Simulation summary

When tetragonal WSi2 (space group I4/mmm) (structure type C11b, tensile axis [001], superposed hydrostatic tension held at 2 GPa, other stresses relaxed, hydrostatic state taken as zero stress and strain) is calculated with r2SCAN (remark: past the first instability in r2SCAN), the distance between the W-Si neighbours that the load stretches most (at 10% tensile strain) is 2.918 Å, the distance between the W-Si neighbours that the load stretches most (at 12.5% tensile strain) is 3.001 Å, the distance between the W-Si neighbours that the load stretches most (at 15% tensile strain) is 3.091 Å, the distance between the W-Si neighbours that the load stretches most (at 16.2% tensile strain) is 3.136 Å, the distance between the W-Si neighbours that the load stretches most (at 17.5% tensile strain) is 3.185 Å and the distance between the W-Si neighbours that the load stretches most (at 20% tensile strain) is 3.281 Å.